An O atom (bonded to 1 In, 1 Ga and 1 Zn; 3.61 Å from the defect) at interstitial H (charge -1; as a hydroxyl; nearest metals Zn at 2.1 Å, In at 2.4 Å, Zn at 2.5 Å, Zn at 2.6 Å and Zn at 2.9 Å) in amorphous 5:1:6 indium-gallium-zinc oxide was studied in r2SCAN (remark: such values missed their lab check; a learned potential made the glass; the structure isn't a minimum in HSE06; it may ionize in a larger cell; metals trap two of the electrons, and in HSE06 such forms are almost never as stable as charge +1; includes a lasting rearrangement of the glass), where its C_Q(¹⁷O) equals 5.22 MHz and its electric-field-gradient (EFG) asymmetry η equals 0.20.

Within r²SCAN ΔSCF on r²SCAN+rVV10 geometries, a C atom (bonded to H and 2 C) of intact adsorbed hexafluoroacetylacetone (enol) on adsorbate-free (100) surface of Si0.5Ge0.5 with p(2×2)-ordered tilted dimers (adsorbate coverage of 0.82 per nm²) (remark: not checked against measurements; one random arrangement of the alloy; less sure, as electrons probably drifted into a level that the hole pulls down) is found to have a C 1s CLS (ref. C bonded to H and 2 C in Hhfac gas) of -2.25 eV and a final-state (screening) part of the C 1s shift (relative to C bonded to H and 2 C in gaseous Hhfac) of -2.03 eV.

Within B2GP-PLYP-D3(BJ)//ωB97X-D3(BJ), the gas-phase DEA reaction (COF)2 + e⁻ → OCFCO + F⁻ (parent molecule: oxalyl fluoride) (remark: not checked against measurements) is found to have a thermochemical onset at 0 K of 1.50 eV.

the gas-phase reaction AlCl2(hmds) → AlCl2 + hmds (hmds: bis(trimethylsilyl)amido) was studied in a collision-limit estimate on PBE0-D3(BJ) (remark: not checked against measurements), where its log10 of the upper limit to the high-pressure-limit rate constant (s⁻¹) at 200 °C equals -29.7, its log10 of the upper limit to the high-pressure-limit rate constant (s⁻¹) at 300 °C equals -20.9 and its log10 of the upper limit to the high-pressure-limit rate constant (s⁻¹) at 400 °C equals -14.7.

A surface Ru atom (bonded to 9 Ru, and to N of the adsorbate; 1.2 Å below the adsorbate-free surface's top heavy atom) beside intact adsorbed aniline on Ru(0001) with a quarter monolayer of atomic oxygen adsorbed at hcp hollows in a (2×2) arrangement (adsorbate coverage of 0.99 per nm²) was studied in r²SCAN ΔSCF on r²SCAN+rVV10 geometries (remark: its lab check passed, but had no case like this), where its EB(Ru 3d5/2) (EF = 0, calibrated to one experimental line) equals 279.68 eV, its XPS chemical shift of Ru 3d5/2 from the substrate component equals -0.31 eV, its initial-state Ru 3d5/2 chemical shift referenced to the substrate signal equals -0.29 eV and its final-state term of ΔEB(Ru 3d5/2) relative to the substrate peak equals -0.02 eV.

Within PBE0-D3(BJ)//ωB97X-D3(BJ), the gas-phase dissociative ionization e⁻ + OsCp → Os + Cp⁺ + 2 e⁻ (remark: not checked against measurements; a structure keeps a stray imaginary mode) is found to have a thermochemical onset at 0 K of 11.72 eV.

Within ωB97M-V//r²SCAN+rVV10, the reaction AlI* + F* + HI(g) → AlI2* + HF(g) at a top Al atom (originally bonded to 4 F and 2 O) on amorphous AlOF (in a rebuilt form of the surface, 1.39 nm² cell) (remark: not checked against measurements; a state may be metastable; one site of one small amorphous model) is found to have a reaction energy of ligand uptake of 0.69 eV.

Within PBE0-D3(BJ)//ωB97X-D3(BJ), the gas-phase electron-impact dissociative ionization GeOBr2 + e⁻ → GeOBr⁺ (rearranged) + Br + 2e⁻ (remark: not checked against measurements) is found to have a thermochemical onset at 0 K of 11.66 eV.

Within ωB97M-V/SMD//B3LYP-D4, neutral aqueous hydrolysis of In(OH)2(H2O)–AsH2 (a cluster mimicking InAs) at the In–As bond (hydrolysis in pure water, 3 additional explicit water molecules) (remark: this method missed its lab check; the metal has fewer neighbors than in many solids, so may react far more easily than its film; the metal may hold too few waters; ωB97M-V's barriers on metals are below measured ones) is found to have a gas-phase electronic component of the free-energy barrier at 25 °C of 173.2 kJ mol⁻¹, a continuum solvation correction ΔΔG_solv to the free-energy barrier at 25 °C of -50.7 kJ mol⁻¹, a ZPE contribution to ΔG‡ at 25 °C of -22.5 kJ mol⁻¹, a thermal enthalpy correction to ΔG‡ (excluding ZPE) at 25 °C of 1.2 kJ mol⁻¹ and an entropic contribution (−TΔS‡) to the Gibbs free energy of activation at 25 °C of -2.4 kJ mol⁻¹.

The reaction O-H* + Ru(EtCp)2 → O-Ru(EtCp)* + EtCpH (Ru(EtCp)2 = bis(ethylcyclopentadienyl)ruthenium) at a full inhibitor layer of acetic acid (bound by AcOH + OH* → C2H3O2* + H2O; 5.4 per nm²) on amorphous Al2O3 surface with an OH density of 7.2 nm⁻² (supercell area 1.11 nm², p_gas = 10 Pa) was studied in transition-state theory on ωB97M-V//r²SCAN+rVV10 (remark: not checked against measurements; crowded by its periodic images; from a constrained structure, not a true saddle; one patch of a glass that a learned potential made; the final products' energy is unknown; the reference layer relaxed to a lower form; the slab has a lower form; with estimated vibrations), where its base-10 logarithm of the per-site net rate in s⁻¹ at 150 °C, assuming no competing reactions equals -70.9, its base-10 logarithm of the per-site net rate in s⁻¹ at 250 °C, assuming no competing reactions equals -57.8 and its base-10 logarithm of the per-site net rate in s⁻¹ at 350 °C, assuming no competing reactions equals -48.9.

Within RPBE on r²SCAN+rVV10 geometries, the NiSi2/GaN/NiSi2 stack in short circuit ((0001)-oriented wurtzite film, Si-terminated (111) electrodes) (8-cation-plane slab, NiSi2 of the fluorite type strained in plane to fit the ferroelectric, abrupt interfaces, no domain walls) (remark: the same calculation in r2SCAN+rVV10 missed its lab check; carriers spilled into the film in r2SCAN+rVV10, so barriers and fields reflect a pinned band edge, not the interface; includes any change in the interface's bonding) is found to have a ΔΦB for electrons (P away from electrode − P toward electrode) of -1.02 eV.

The reaction WF5* + H2 → WHF4* + HF on methylated amorphous SiO2 (a model of SiOCH), with 2.8 Si-CH3 and 1.4 OH per nm², carrying the product of O-H* + WF6 → O-WF5* + HF (1.45 nm² cell) was studied in HSE06-D3(BJ)//r²SCAN+rVV10 (remark: not checked against measurements; one patch of a glass that a learned potential made; the slab may have a lower form), where its surface reaction barrier starting from the adsorbed state equals 1.79 eV, its transition-state energy referenced to the reactants at infinite separation equals 1.68 eV, its ΔE_rxn (separated reactants → adsorbed products) equals 1.21 eV, its ΔE, separated reactants → separated products equals 1.40 eV and its desorption energy of the gaseous by-product equals 0.19 eV.